Simulation summary

BeMoO₄ (beryllium molybdate) [P3₁21] | r2SCAN+U | net moment: 0.0 μB/atom
Be₃B₁₄ [R3m] | r2SCANh | net moment: 0.0 μB/atom
Zr₂Si (dizirconium silicide) [I4/mmm] | DFT (r2SCAN) | net moment: 0.0 μB/atom
KMnSb₂ [P4/nmm] | DFT (r2SCAN) | net moment: 0.0 μB/atom
Li₅BiO₅ [C2/m] | DFT (r2SCAN) | net moment: 0.0 μB/atom
LuZr₃C [Pm3̄m] | DFT (r2SCAN) | net moment: 0.0 μB/atom
CsLaYCl7 [Cmcm] | r2SCAN+rVV10 | net moment: 0.0 μB/atom
Cu₄Fe₅O₉ [Pm] | r2SCAN+U | net moment: 0.1 μB/atom
Ba₂NdAlO₅ [P2₁] | hybrid DFT (HSE06) (remark: 4f moments left out) | net moment: 0.0 μB/atom
wurtzite-derived zinc antimony nitride | hybrid DFT (HSE06) | net moment: 0.0 μB/atom
Ca₃Si₂P₄ [P2₁/c] | DFT (r2SCAN) | net moment: 0.0 μB/atom
LiSrAlP₂ [I4̄m2] | DFT (r2SCAN) | net moment: 0.0 μB/atom
Li5Cr8Mo3O19 [P1] | r2SCAN+U | net moment: 0.0 μB/atom
Y₄N₃ [Pm3̄m] | DFT (r2SCAN) | net moment: 0.0 μB/atom
CsAlS₂ [Fddd] | DFT (PBE) | net moment: 0.0 μB/atom
In₂Ta₃Cl₉ [C2/m] | r2SCAN+rVV10 | net moment: 0.0 μB/atom